## D1a Ni4Mo, (101)-oriented surface, d_slab = 11.9 Å
HISS+SOC results
remark: doubtful: it includes the strain energy of another functional's geometry
surface energy: 2.92 J/m2

## L12 Ni3Pt (Pm-3m), (311)-oriented surface, d_slab = 4.3 Å
PBEsol+DMFT results
largest lasting moment of a d shell in the paramagnet: 0.700 μB
largest instantaneous moment of a d shell: 1.070 μB
mass enhancement of the quasiparticles: 3.078

## trigonal InB2P2As (P3m1)
r2SCAN results
lattice constant a: 3.549 Å
lattice constant c: 9.097 Å

## Mg2AgO6I (R3), neutral Mg interstitial, 40-atom cell
LDA results
computed widest gap near the Fermi level: 1.188 eV
computed gap between filled and empty levels: 0.748 eV